First-principles data

a-Ta4N5, NM calculation, pair cutoffs r_i + r_j + 0.45 Å from covalent radii | r2SCAN meta-GGA (remark: a learned potential made the glass) | average N-Ta distance: 2.16 Å | ⟨d(Ta–Ta)⟩: 3.26 Å
alpha-quartz SiO2, Cu interstitial neighboring a N atom occupying an O lattice site (Cu_{i}–N_{O}), charge +1, spin 1/2, about C1 symmetry, nucleus: O with 2 Si at 1.63 to 1.64 Å, 2.64 Å from the atom with the most spin | r2SCAN on HSE06 geometries | ¹⁷O C_Q: -4.82 MHz | spin density integrated over the atom's Voronoi cell: 0.013 electrons
thin melt-quenched WO3 liner on bcc W(110), overlayer of 42 atoms/nm², configurational average (n = 2), 114 Å² surface supercell | r2SCAN meta-GGA (remark: a learned potential made the layer) | d(W–O), mean over bonds between added atoms and substrate: 2.10 Å | average adsorbate–substrate W–W bond length: 3.00 Å
Al(CH3)3 adsorbed on the bare GaP(110) surface, non-dissociative adsorption, θ = 0.80 nm⁻² | ωB97M-V//r2SCAN+rVV10 (remark: the same calculation in r2SCAN+rVV10 missed its lab check) | adsorption energy referenced to ½ (AlMe3)2: -0.89 eV
Si4O5N2/Si(001) stack, O atom (bonded to 2 Si at 1.63 to 1.64 Å with an angle of 147°; 2.7 Å from the defect's centre; 2.7 Å into the amorphous Si4O5N2 from the interface) at a Si dangling bond (backed by three Si, a model of the Pb1 centre) with added OH (charge 0; 0.1 Å into the amorphous Si4O5N2 from the interface) in a stack | r2SCAN ΔSCF on HSE06 geometries (remark: atoms' shifts narrowly missed their lab check; one small model of the interface) | oxygen 1s binding energy minus its average over the interior of the amorphous Si4O5N2 lacking the defect: 0.06 eV
SiMe3Cl adsorbed on Mo(110), with half a layer of O in threefold hollows (2×1), coverage 0.89 per nm², reacted: split into SiC3H9 (on O) and Cl (on Mo), 1 Si-Cl bond opened | r2SCAN+rVV10 (remark: not checked against measurements; other products may be lower) | reactive adsorption energy from the gas (negative if exothermic): -2.05 eV
bare TiN(100), reaction RuO4 → RuO3* + O* at a full inhibitor layer of 1,2,4-triazole (bound by triazole → C2H2N3* + ½ H2; 5.6 per nm²), 1.78 nm² cell, gas at 10 Pa | transition-state theory on r2SCAN+rVV10 (remark: not checked against measurements; from a constrained structure, not a true saddle; the top may be a constrained point on the way into the layer; with estimated vibrations) | Arrhenius activation energy of the surface reaction starting from the adsorbed state at 250 °C: 1.06 eV | log10 of the pre-exponential factor for the reaction from the adsorbed state in s⁻¹ at 250 °C: 12.0 | log10 of the forward rate constant from the adsorbed state (s⁻¹) at 250 °C: 1.8 | log k_b (base 10, backward reaction, s⁻¹) at 250 °C: -11.3 | log10 of the reactive uptake coefficient at 250 °C: -9.6
amorphous ternary oxide containing indium and gallium in a mole ratio of 1 to 5, O atom (neighbours Ga at 1.85 Å (which has 3 O), Ga at 1.86 Å (4 O), Ga at 1.97 Å (5 O); 2.99 Å from the defect) at an O vacancy (charge +1; the missing O was bonded to 4 Ga; nearest metals Ga at 1.9 Å, Ga at 2.2 Å, Ga at 2.3 Å, Ga at 2.4 Å and Ga at 3.5 Å) | HSE06 on r2SCAN geometries (remark: a learned potential made the glass; it may ionize in a larger cell; this form is never the stable one in HSE06) | s-projected atomic spin population (PAW sphere): 0.008 electrons | n_p↑ − n_p↓ within the atomic PAW sphere: 0.033 electrons